With r2SCAN+rVV10, we obtain for a slab model of the orthorhombic Pca21 HfO2 (011) surface (free-standing, 8 cation layers) (polar c axis, coverage of 3 NH3 per 37 Å² on each face) (remark: not checked against measurements) an average bond length in cation layer 7 from the positive polar surface of 2.127 angstrom and an average bond length in cation layer 8 from the positive polar surface of 2.148 angstrom.